{"formula": "α-cristobalite SiO2(101) with 4.9 single silanols per nm²", "case": "band of the symmetric Si-O stretch of O bonded to C and Si (mixed with the skeletal bend at Si bonded to C and three O; one mode per cell) at the reacting site after the step O-H* + SiPh(OMe)3 → O-SiPh(OMe)2* + MeOH, 1.6 nm² cell", "xc": "rev-vdW-DF2", "remark": "not checked against measurements; the product may have lower forms", "out-of-plane IR intensity per cell [km/mol]": 27}
{"formula": "bare Pnma-NiSi(010) (shortest cell edge along b)", "case": "O atom (bonded to H and C, and to Si of the surface) of intact adsorbed tBuOH, surface coverage 0.89 nm⁻²", "xc": "r2SCAN ΔSCF on r2SCAN+rVV10 geometries", "remark": "not checked against measurements; the thin slab distorts; the surface is metastable, as it has a lower form", "core-level O 1s binding-energy shift (relative to O bonded to H and C in gaseous tBuOH, after adding the adsorbate-free surface's work function) [eV]": 0.12, "initial-state part of the O 1s shift (relative to O bonded to H and C in gaseous tBuOH, after adding the adsorbate-free surface's work function) [eV]": 3.38, "final-state (screening) part of the O 1s shift (relative to O bonded to H and C in gaseous tBuOH, after adding the adsorbate-free surface's work function) [eV]": -3.26}
{"formula": "Si2N2O", "case": "primary knock-on silicon atom, in sinoite (c < b < a), an atom bonded to 3 N and 1 O in a 200-atom cell at 0 K, recoiling along [0.15 0.22 -1], 48° off-bond, 0.8 Å from the N atom 3.1 Å ahead, one 61.6 eV recoil event", "xc": "r2SCAN molecular dynamics", "potential energy increase ΔU with respect to the ideal lattice after 37.16 fs [eV]": 38.29, "potential energy increase ΔU with respect to the ideal lattice after 54.68 fs [eV]": 46.95, "potential energy increase ΔU with respect to the ideal lattice after 83.12 fs [eV]": 41.91, "potential energy increase ΔU with respect to the ideal lattice after 123.6 fs [eV]": 35.35, "potential energy increase ΔU with respect to the ideal lattice after 183.64 fs [eV]": 33.70, "potential energy increase ΔU with respect to the ideal lattice after 275.7 fs [eV]": 31.72}
{"formula": "rutile SnO2", "sg": "P42/mnm", "case": "Ga on Sn's site, charge +1, no free-carrier scattering, 1e20 defects/cm³, averaged over directions", "xc": "PBEsol (partly with r2SCAN force constants) + T-matrix and Boltzmann transport", "remark": "the same calculation in r2SCAN missed its lab check on dopants that give free carriers; the defect's scattering is probably a little low", "lattice thermal conductivity at room temperature with defect scattering from force-constant changes only [W/m-K]": 25.0}
{"formula": "2-atom Co cluster on clean Ge(100), p(2×2) asymmetric-dimer reconstruction", "case": "lowest-energy structure found, surface reactions included", "xc": "HSE06+D3(BJ)//r2SCAN+rVV10", "remark": "the same calculation in r2SCAN+rVV10 missed its lab check; may include a change of the surface itself; an atom lies within the surface; it reacts with the surface, and a lower structure may well be missing", "energy per atom to break the cluster up completely into isolated adatoms on the surface [eV]": -0.57}
{"formula": "decomposition (CH3)2NNH2* → N(CH3)2* + NH2* at 1.7 PhEt nm⁻² precoverage on Mo(110)", "case": "1.75 nm² cell, PhEt: ethylbenzene", "xc": "harmonic transition-state theory on optB88-vdW//rev-vdW-DF2", "remark": "the same calculation in rev-vdW-DF2 missed its lab check on clean surfaces' barriers; the search may have missed a lower arrangement of the layer; may be too fast, as any rise to the separated fragments isn't counted", "log10(k1/s⁻¹), forward step, T = 200 °C": 10.2, "log10(k1/s⁻¹), forward step, T = 300 °C": 10.8, "log10(k1/s⁻¹), forward step, T = 400 °C": 11.3}
{"formula": "In replacing Hf near the interface of an amorphous HfO2 layer on amorphous InGa3Zn2O8", "case": "distance to interface 1 = 1.8 Å, in a-HfO2, O coordination number 6", "xc": "TASK", "remark": "one site in one model; involves a charge at which the stack's own anions bond to each other; the same calculation in HSE06 missed its lab check", "effective correlation energy U_eff at charge state 0 [eV]": -0.98}
{"formula": "the aqueous cleavage of the Zr-O bond of Zr(OH)3-OZr(OH)3 (a cluster model of ZrO2) by acid hydrolysis with H3O⁺", "case": "2 further explicit waters, etchant at 1 mol/L, hydrolysis", "xc": "ωB97M-V/C-PCM//B3LYP-D4", "remark": "this method missed its lab check; the change with temperature is unreliable; the metal has fewer neighbors than in many solids, so may react far more easily than its film; the metal may hold too few waters; ωB97M-V's barriers on metals are below measured ones; forms with a further bridge, which can be much lower, were left out", "decadic logarithm of the Eyring–Polanyi rate per bond in s⁻¹ at 80 °C with etchant at 1 mol dm⁻³": 3.9, "decadic logarithm of the Eyring–Polanyi rate per bond in s⁻¹ at 160 °C with etchant at 1 mol dm⁻³": 5.6}
{"formula": "m-HfO2", "case": "S–Al defect pair (S_O–Al_Hf), ground-state configuration in each charge state", "xc": "DD-r2SCAN", "remark": "its two charges lie on unlike sites or axes; not checked against measurements", "trap level Et − Ev (−/3+) [eV]": 2.82, "dε(+3/-1)/dP, referenced to the VBM [meV/GPa]": 19, "pressure derivative of the (+3/-1) level depth below the conduction-band minimum [meV/GPa]": -12}
{"formula": "AlV2C", "sg": "P6_3/mmc", "case": "Y on the vanadium site (Y_V)", "xc": "optB86b-vdW on r2SCAN geometries", "remark": "not checked against measurements", "defect formation energy of dissolved Y, chemical potentials fixed by bulk Y and bulk V [eV]": 2.18}
{"formula": "amorphous Ga-Zn mixed oxide with a molar Ga-to-Zn ratio of 1:1", "case": "O atom (bonded to 1 Ga and 2 Zn; to 2 Ga and 1 Zn without the defect; 3.76 Å from the defect) at interstitial H (charge +1; as a hydroxyl; nearest metals Ga at 2.4 Å, Zn at 2.6 Å, Zn at 2.9 Å, Ga at 3.2 Å and Zn at 3.2 Å)", "xc": "HSE06 on r2SCAN geometries", "remark": "such values missed their lab check; a learned potential made the glass; includes a lasting rearrangement of the glass", "oxygen-17 quadrupolar coupling C_Q [MHz]": 4.98}
{"formula": "wurtzite AlN", "sg": "P6_3mc", "case": "vacancy–B defect pair (Va_Al–B_Al), charge 0, C1 symmetry, atom: the defect's B, with 4 N as neighbours", "xc": "HSE06 at r2SCAN's lattice", "remark": "the ground state's spin is unsure", "largest wavenumber from the one-atom partial Hessian (rest of the lattice frozen) [cm^-1]": 732}
{"formula": "freestanding HfO2 membrane with (010) faces and 6 cation layers, derived from the polar oIII polymorph (Pca2_1)", "case": "polar axis c, 2×1 cell, bare, doped with 1 Ti for Hf per 53 Å² cell, dopants in the outermost cation layer at the face with the higher vacuum level before doping", "xc": "one-shot HSE06 on r2SCAN+rVV10 orbitals and geometries", "remark": "not checked against measurements", "energy of solution of rutile TiO2 with formation of monoclinic HfO2 [eV per Ti]": -0.636}
{"formula": "monoclinic ZrO2", "case": "Ag on the Zr site (Ag_Zr), net spin moment: 0 μB for charge -1, 1 μB for charge -2", "xc": "HSE06 + one-dimensional multiphonon theory", "remark": "the host also self-traps holes; other routes probably dominate; such values missed their lab check badly, and real capture can be far faster", "direct MPE hole capture cross section at room temperature (initial charge -2) [cm²]": 1.5e-16, "direct MPE hole capture cross section at 150 K (initial charge -2) [cm²]": 9.5e-17, "direct MPE hole capture cross section at 450 K (initial charge -2) [cm²]": 2.8e-16, "nonradiative hole capture coefficient at room temperature, direct multiphonon emission, for a centre initially in charge state -2 [cm³/s]": 9.6e-10, "thermal activation energy of σp near 300 K, hole capture by the defect in charge state -2 [eV]": 0.03}
{"formula": "rock-salt MgO", "case": "Sc–Sc defect pair (Sc_Mg–Sc_Mg), charge 0, spin 1, about D2h symmetry, nucleus: O with 5 Mg at 2.06 to 2.13 Å and 1 Sc at 2.17 Å, 2.17 Å from the atom with the most spin, mean of 4 alike", "xc": "HSE06 hybrid DFT", "isotropic hyperfine parameter a for ¹⁷O [MHz]": -2.73, "A_dip(¹⁷O) (A∥ = A_iso + 2A_dip) [MHz]": -1.49, "oxygen-17 quadrupole coupling constant (QCC) [MHz]": -0.66, "EFG asymmetry (Vxx − Vyy)/Vzz": 0.65, "site spin magnetisation (Voronoi-cell integration) [electrons]": 0.031, "s-orbital spin population in the atom's PAW sphere [electrons]": 0.001}
{"formula": "the aqueous cleavage of the B-O bond of B(OH)2-OSi(OH)3 (a cluster model of borosilicate glass) by H3PO4", "case": "no further explicit waters, etchant at 1 mol/L, an alternative to the lowest path found, associative path", "xc": "ωB97M-V/SMD//B3LYP-D4", "remark": "this method missed its lab check", "Gibbs free energy barrier at 25 °C (largest rise from the reactants or any preceding minimum) [kJ mol⁻¹]": 54.3}
{"formula": "the reaction HCOOH* + O* → HCOO* + OH* on Ru(10-15) precovered with 8.9 O per nm²", "case": "1.35 nm² cell", "xc": "RPBE//rev-vdW-DF2", "remark": "the layer rearranges into a higher form than its reference, and a lower one may exist; the search may have missed a lower arrangement of the layer", "reverse activation energy relative to the separately adsorbed products [eV]": 0.79, "transition-state energy relative to that on the clean surface, both referenced to the gas phase [eV]": 1.35}
{"formula": "gas-phase abstraction Ru(MeCp)2 + CH3 → Ru(cyclo[C(CH2)CHCHCHCH])(MeCp) + CH4", "xc": "ωB97X-D3(BJ)", "first reactant's reacting C–H bond length [Å]": 1.10, "Mayer bond order (MBO) of the reactive C–H bond in the first reactant": 0.96, "Hirshfeld stockholder charge of the first reactant's ruthenium atom [e]": 0.30, "Hirshfeld partial charge on C at the reaction center of the first reactant [e]": -0.11}
{"formula": "perovskite SrHfO3 with 1 Zn for Hf and 1 O vacancy in 8 formula units", "case": "lowest arrangement found, stress-free, space group P1", "xc": "DFT (PBEsol)", "remark": "not checked against measurements", "lowest zone-centre optical mode frequency (39-atom cell, LO–TO splitting neglected) [cm^-1]": 59, "maximum zone-center optical frequency ω_max for the 39-atom cell excluding LO-TO splitting [cm^-1]": 818}
{"formula": "reaction HI* + O* → OH* + I* on Al-terminated D023-ZrAl3(110)", "xc": "RPBE//rev-vdW-DF2", "remark": "not checked against measurements", "ΔrE for separately adsorbed species [eV]": -1.53}
{"formula": "amorphous mixed oxide of indium, gallium and zinc in the atomic proportions 1:4:1", "case": "O atom (neighbours Ga at 1.86 Å (which has 4 O), Ga at 1.87 Å (4 O), Zn at 2.32 Å (5 O), In at 2.42 Å (4 O); 3.23 Å from the defect) at an O vacancy (charge 0; the missing O was bonded to 1 In and 1 Ga; nearest metals Ga at 1.6 Å, In at 1.7 Å, Ga at 2.8 Å, Zn at 3.0 Å and Ga at 3.7 Å)", "xc": "LAK with a full core hole on r2SCAN geometries", "remark": "such values missed their lab check; a learned potential made the glass", "O K-edge XANES onset shift (same atom, with defect minus without) [eV]": -0.34, "O K-edge XAS spectral centroid relative to that of the same atom in the absence of the defect [eV]": 0.05}
{"formula": "W2C", "sg": "P-31m", "case": "Sn on the W site (Sn_W), chemical-potential range limited by precipitation of the pure elements or by vacancies forming spontaneously, without other compounds as competing phases", "xc": "r2SCAN meta-GGA", "remark": "not checked against measurements", "dissolution energy of Sn from bulk Sn (W-rich) [eV]": 3.34, "dissolution energy of Sn from bulk Sn (C-rich) [eV]": 3.30}
{"formula": "unsupported (001) nanosheet comprising 6 cationic layers of antipolar Pbca-Hf0.5Zr0.5O2", "case": "Miller indices referred to a 10.0 × 5.2 × 5.1 Å cell, alternating Hf and Zr planes, 2 HF adsorbed per 53 Å² cell on each surface", "xc": "r2SCAN+rVV10", "remark": "not checked against measurements; sensitive to the arrangement of H; the k-mesh can miss a band edge", "electron affinity from the bulk CBM, averaged over both surfaces [eV]": 2.76}
{"formula": "diamond (C)", "case": "C–Al defect pair (C_i–Al_C), charge -2, Cs symmetry, local vibrational mode: the 5th highest of 5 found about its light atoms, mostly of atoms other than the defect's C", "xc": "r2SCAN meta-GGA", "remark": "the defect has a further local mode, which wasn't calculated", "proportion of the vibrational mode's kinetic energy localised on one carbon atom 1.39 Å from the defect's carbon": 0.24, "proportion of the vibrational mode's kinetic energy localised on one carbon atom 1.38 Å from the defect's carbon": 0.18, "squared amplitude of the normalised mass-weighted eigenvector on a nearby C atom (highest value among 3 such atoms)": 0.14, "proportion of the vibrational mode's kinetic energy localised on one carbon atom 1.32 Å from the defect's carbon": 0.10, "modal KE fraction (nearby C, 2nd highest value of 3)": 0.07, "fraction of the mode's kinetic energy localized on the defect's C atom": 0.04}